Calculated properties

With GGA-PBEsol, we obtain for ZrO2 (polar orthorhombic Pca2₁) doped with La on 6.25% of the cation sublattice and charge-balanced by vacancies on 1.56% of O sites (on a (001) polar-phase template at +3% epitaxial strain, in its own energetically favored orientation, one Zr30La2O63 quasirandom configuration) (remark: not checked against measurements) an energy relative to the polar Pca21 film of -22.1 meV per formula unit.
With HSE06 on r²SCAN+rVV10 geometries, we obtain for polar orthorhombic (Pca21) HfO2 with Mg on 6.25% of the cation sites and compensating vacancies on 3.12% of the O sites (clamped to the polar phase's (111) plane at 0% biaxial strain, in its own lowest orientation, one quasi-random Hf30Mg2O62 cell) (remark: not checked against measurements) an energy relative to the polar Pca21 film of 0.0 meV per formula unit.
Calculations on vacancy-compensated Sr-doped HfO2 in the antipolar Pbca structure, 6.25% Sr on cation sites, 3.12% V_O on O sites (on a (111) polar-phase template at 0% epitaxial strain, in its own energetically favored orientation, one Hf30Sr2O62 quasirandom configuration) with HSE06 on r²SCAN+rVV10 geometries (remark: not checked against measurements) yield an energy relative to the polar Pca21 film of -25.1 meV per formula unit.
With r²SCAN, we obtain for ZrO2 (Pca2₁) doped with Ce at 12.5% of the cation sublattice (on a (111) polar-phase template at -2% epitaxial strain, in its own energetically favored orientation, one Zr28Ce4O64 quasirandom configuration) (remark: not checked against measurements) an energy relative to the polar Pca21 film of -0.4 meV per formula unit.